Q: What does rev-vdW-DF2 give for the Sb_Al defect in the first atomic plane of the Al-terminated (001) facet of θ-CuAl2?
A: The Sb height above the topmost atoms of the clean surface is 0.66 Å, the Sb offset from the lattice site is 0.73 Å, the nearest-neighbor Sb–Cu distance is 2.71 Å, the nearest-neighbor Sb–Al distance is 2.84 Å, the atoms-in-molecules (AIM) charge of antimony is -0.36 e and the greatest distance moved by a host atom is 0.24 Å.